SnTa2Se4 [Cm, no. 8], neutral Se vacancy defect (3-fold site), 35-atom supercell, referenced to the pure elements by BEEF-vdW (remark: doubtful: it includes the strain energy of another functional's geometry) → formation energy 2.09 eV
V7Ge [I4/mmm, no. 139], neutral vanadium vacancy defect (site 1 of 3), Ge-rich limit, 32-atom supercell by DFT (PBEsol) → formation energy 1.65 eV